r²SCANh gives the potassium manganese sulfide KMnS2 [Pnma, orthorhombic] a calculated Eg^dir of 1.93 eV, a density ρ of 2.83 g/cc and an energy above the convex hull of competing phases of 19 meV per atom.
HSE06 gives wurtzite BeSe [P63mc] a calculated Eg^dir of 4.99 eV. Experiment gives BeSe (zincblende, F-43m) a smallest direct gap of 5.5 eV (direct gap at zone centre).